[DFT-HSE06] VSe (space group P63/mmc, hexagonal), lattice fixed to that of VP: calculated band gap = 0.00 eV
[DFT-PBE] β-Sn, biaxially strained by +3% in the (001) plane (remark: without LO-TO splitting): highest zone-center phonon = 111 cm-1 [observed: unstrained Sn (β-Sn, I41/amd): highest zone-centre phonon 132.5 cm⁻¹ (Γ5 mode, neutron scattering)]